Task: estimate the r²SCAN result for C_i near the SiO2/4H-SiC(0001) and (000-1) interfaces (structure model 3) (0.9 Å into the amorphous SiO2 from interface 1, the Si face, (0001), of 4H-SiC against SiO2, bonded to 1 C + 1 H at charge +2, bonded to 1 C + 1 H + 1 Si at charge -2) (remark: one site in one model; one charge is only metastable; the defect moves or rebonds away from this site; the same calculation in HSE06 missed its lab check).
Answer: transition level above valence band of 4H-SiC (+2/+1) -0.01 eV, transition level above valence band of 4H-SiC (0/-1) 2.93 eV and transition level above valence band of 4H-SiC (-1/-2) 3.31 eV